Simulation summary

AlN, Mg–vacancy complex (Mg_Al–V_Al), charge 0, spin 1, about Cs symmetry, nucleus: N with 3 Al at 1.88 to 1.90 Å, 3.56 Å from the atom with the most spin, mean of 2 alike | PBEsol on HSE06 geometries (remark: the ground state is unsure; may be spin-contaminated) | isotropic part of the nitrogen-14 hyperfine tensor: 9.60 MHz | axial part b of the ¹⁴N hyperfine interaction (A∥ = a_iso + 2b): 15.7 MHz | ¹⁴N quadrupole coupling constant e²qQ/h: 4.93 MHz | ∫(ρ↑ − ρ↓) dV over the atom's Voronoi cell: 0.708 electrons
wurtzite GaN [P63mc], Li on Ga's site next to interstitial F, charge -2, spin 1/2, about Cs symmetry, nucleus: N with 4 Ga at 1.93 to 1.98 Å, 2.84 Å from the atom with the most spin, mean of 2 alike | r²SCAN on HSE06 geometries (remark: in a test radical the isotropic part was over 25% off the all-electron value) | isotropic part of the nitrogen-14 hyperfine tensor: 2.60 MHz | axial part b of the ¹⁴N hyperfine interaction (A∥ = a_iso + 2b): 1.24 MHz